Simulation summary

* Σ25 (710)[001] symmetric tilt grain boundary in β-Sn: r2SCAN meta-GGA (remark: this method missed its lab check; r2SCAN puts another bulk phase lower; may depend on the cell's size; the boundary is a wide layer) excess volume per area -0.08 Å
* α-quartz SiO2 (P3221), C on Si's site next to Hf on Si's site, charge +1, spin 1/2, about C1 symmetry: DD-PBE0 on HSE06 geometries net spin on all the C atoms 0.00 electrons, net spin on all the Hf atoms 0.00 electrons, net spin on all the O atoms 1.01 electrons, net spin on all the Si atoms -0.01 electrons
* CH2CNH* dissociation to CH2CN* + H* on the CoSi2(110) surface exposing both Co and Si: rev-vdW-DF2 (remark: this method missed its lab check) activation barrier from the adsorbed reactant 1.26 eV, energy of the transition state relative to the gas-phase reactant -1.16 eV
* SiH4 adsorbed on Si-terminated IrSi(011) (axes b < a < c) precovered with 4.4 PF3 per nm², 1.57 nm² cell: rev-vdW-DF2 (remark: this method missed its lab check on clean surfaces) adsorption energy (negative if bound) -0.24 eV
* Si3N4 with an overlayer of SiO2, added B atom (bonded to 3 N at 1.46 to 1.50 Å; 6.6 Å into the amorphous Si3N4 from the interface) at a Si dangling bond (backed by three N) with B in place of the Si (charge -2; 6.6 Å into the amorphous Si3N4 from the interface) in a stack: HSE06 hybrid DFT (remark: one small model of the interface; its carriers may lie in a trap of the stack's own) intrinsic-atomic-orbital (IAO) charge of B (ground state) 0.43 e
* ferroelectric o-phase (Pca21) Hf0.5Zr0.5O2 (001) layer between two grounded Rh (111) contacts, 8 cation planes thick, ordered alloy, fcc Rh strained to fit the film, abrupt single-domain model, polarization counted from cubic fluorite: r2SCAN+rVV10 (remark: the same calculation in HSE06 missed its lab check; the electrode is strained by up to 5.4%) hole barrier (interface that the polarization points toward) 1.83 eV
* cubic boron nitride, carbon incorporated on the boron sublattice next to the boron vacancy (C_B–V_B), charge +1, spin 3/2, about Cs symmetry: DD-PBE0 on HSE06 geometries net spin on all the B atoms -0.04 electrons, net spin on all the C atoms -0.01 electrons, net spin on all the N atoms 3.04 electrons
* magnesium oxide, fluorine incorporated on the oxygen sublattice next to titanium incorporated on the magnesium sublattice (F_O–Ti_Mg), charge 0, spin 3/2, about Cs symmetry, nucleus: Mg with 5 O at 2.03 to 2.13 Å, 2.93 Å from the atom with the most spin, mean of 2 alike: PBEsol on HSE06 geometries (remark: the isotropic part lacks core polarization) isotropic ²⁵Mg hyperfine coupling a -8.45 MHz, axial ²⁵Mg hyperfine coupling b (A∥ = a + 2b) -0.49 MHz
* the gas-phase protolysis PtF6 + (CH3)3CNH2 → Pt((CH3)3CNH)F5 + HF: transition-state theory with Eckart tunneling on ωB97M-V//ωB97X-D3(BJ) (remark: this method missed its lab check on rates; in ωB97M-V at 300 °C it's limited by collisions, so only an upper bound; overstated, as the saddle lies below the reactants; strong spin-orbit coupling is left out) log10 of the reaction probability per collision (100 °C, high-pressure limit) 0.0, log10 of the reaction probability per collision (200 °C, high-pressure limit) 0.0, log10 of the reaction probability per collision (300 °C, high-pressure limit) 0.0, log10 of the reaction probability per collision (400 °C, high-pressure limit) 0.0
* amorphous TiSi2O6, reaction Si-O + NH3 → Si-NH2 + H-O of one molecule with one Si-O bond, at one 1.63 Å bond picked as typical, with the attacked Si bonded to 4 O, and the leaving O to 2 Si at an angle of 126° to the bond: PBE0-D3(BJ) on r2SCAN+rVV10 geometries (remark: not checked against measurements; a learned potential made the glass; other bonds change too; the search is unsure in glasses with a metal; counted from a lower form of the glass) energy of the molecule beside the bond before it reacts (relative to the free gas and the empty glass) -0.61 eV
* an N dangling bond (backed by two Si) with added H near the interface of Si3N4 on the polar faces of Al0.25Ga0.75N, 5.4 Å into the amorphous Si3N4 from interface 1, the metal face, (0001), of Al0.25Ga0.75N against Si3N4: r2SCAN meta-GGA (remark: one site in one model; a lower structure may be missing; not checked against measurements) passivation reaction energy (negative if exothermic) exchanging atoms with H2 molecules (Fermi level at mid-gap of Al0.25Ga0.75N) -2.30 eV
* alpha-Al2O3 (R-3c), Zn on Al's site next to a vacancy of Al, charge -1, spin 3/2, about C1 symmetry, nucleus: O with 3 Al at 1.87 to 1.94 Å, with the most spin: HSE06 hybrid DFT (remark: the ground state is unsure) isotropic ¹⁷O hyperfine coupling a -16.4 MHz, axial ¹⁷O hyperfine coupling b (A∥ = a + 2b) -40.6 MHz, quadrupole coupling eQVzz/h of ¹⁷O -13.1 MHz, field-gradient asymmetry η 0.22, net spin on the atom (in its Voronoi cell) 0.783 electrons, net s spin on the atom (in its PAW sphere) 0.012 electrons
* O2 on monoclinic ZrO2(001) after fluorination to 7.5 bridging F per square nanometre, coverage 0.93 per nm², intact: rev-vdW-DF2//r2SCAN+rVV10 (remark: not checked against measurements) adsorption energy (negative if bound) -0.19 eV
* a free-standing (101) film of 6 cation layers cut from tetragonal (P42/nmc) Hf0.5Zr0.5O2, indexed on a 3.6 × 3.6 × 5.2 Å cell, Hf and Zr in alternate planes, bare, doped with 2 Dy for Hf and 1 O vacancy per 45 Å² cell, dopants in the middle layers: PBEsol on r2SCAN+rVV10 geometries (remark: not checked against measurements; the doped film is only metastable; includes a rearrangement of a face) solution energy (taking up bixbyite Dy2O3 and giving off monoclinic HfO2) -0.246 eV per Dy, magnitude of the change on doping in the vacuum-level step 0.41 eV
* protonolysis reaction SiF4(g) + CH3CH(CH3)OH(g) → SiF3OCH(CH3)2(g) + HF(g): ωB97M-V//ωB97X-D3(BJ) Eckart tunneling factor at the highest transition state (100 °C) 1.5, Eckart tunneling factor at the highest transition state (200 °C) 1.3, Eckart tunneling factor at the highest transition state (300 °C) 1.2, Eckart tunneling factor at the highest transition state (400 °C) 1.1
* clean Ir(111) surface, N atom (in C4H12N2Si; bonded to 2 C and Si) of reacted SiH2(NMe2)2 (split into C4H12N2Si (on Ir) and 2 × H (on Ir)), coverage 0.98 per nm²: r2SCAN on r2SCAN+rVV10 geometries (remark: other products may be lower) Bader charge of N (ground state) -1.55 e, Bader charge of N (with the core hole, counting its charge) -1.33 e, adsorbate's gain of Bader electrons with the core hole (which overstates the charge transfer) 0.70